We ran PBEsol on the band of the Ge-Cl stretch of Cl bonded to Ge (one mode per cell) at the reacting site before the step Cl* + H* → HCl(g) (with one atom from each of two neighbouring top atoms that aren't dimerised (GeH-Cl and GeH-H); each site atom also has an outer H) on otherwise H-terminated Si(001)-2×1 (cell area 2.4 nm²) (remark: not checked against measurements) and found that its out-of-plane IR intensity per cell is 16 km/mol.